First-principles data

amorphous InGaZnO4, metal with a share of the trapped electrons at an O vacancy (charge 0)
functional: HSE06 ΔSCF on r2SCAN geometries
remark: not checked against measurements; a learned potential made the glass; some sites may ionize in a larger cell; some sites include a lasting rearrangement of the glass
core-level In 3d binding-energy shift (relative to its element's mean in the defect-free film, mean over the 8 sites where it's bonded to 5 O): -0.46 eV
core-level Zn 2p binding-energy shift (relative to its element's mean in the defect-free film, mean over 23 sites where that is Zn): -0.05 eV
core-level Zn 2p binding-energy shift (relative to its element's mean in the defect-free film, lowest of 23 sites where that is Zn): -0.89 eV
core-level Zn 2p binding-energy shift (relative to its element's mean in the defect-free film, highest of 23 sites where that is Zn): 0.65 eV
scatter (1σ) of the core-level Zn 2p binding-energy shift (over 23 sites where that is Zn): 0.38 eV
core-level Zn 2p binding-energy shift (relative to its element's mean in the defect-free film, mean over the 3 sites where it's bonded to 2 O): 0.23 eV